Task: estimate the DFT-PBE result for ordered NbAs0.5P0.5 (space group Imm2) (-0.5% biaxial strain in the (001) plane).
Answer: longest As bond length in the first coordination shell 2.626 angstrom and ε_zz (z normal to the (001) plane) 0.489 %

Q: What does SevenNet-0 (machine-learned potential) give for cobalt aluminide (CoAl) (space group R-3m) (+0.75% uniaxial strain along [11-20])?
A: The strain energy is 0.175 meV atom⁻¹ and the uniaxial stress (tension positive) is 0.549 GPa.

Q: What does DFT-r2SCAN give for Mg2Ag3VO6 (space group Fddd)?
A: The net magnetic moment μ is 0.00 μ_B/atom.

Task: estimate the GFN1-xTB (tight binding) result for 24R-silicon carbide (+3% biaxial strain in the (0001) plane).
Answer: harmonic mean of the directional hole effective masses 0.771 m₀
Measurements on unstrained SiC (α, hexagonal, P63mc) find a hole mass of 1 m_e.